DFT results

When Te-doped GaP (F-43m, 3.9×10²⁰ cm⁻³, 1.56% of P sites substituted) (periodic array of neutral dopants, at the undoped r2SCAN lattice, site symmetry -43m) is calculated with r2SCAN (remark: not checked against measurements), the ⟨d_NN⟩ around Te is 2.640 Å, the distance of Te from the ideal lattice position is 0.00 Å and the average nearest-neighbor distance of the replaced atom in the undoped crystal is 2.361 Å.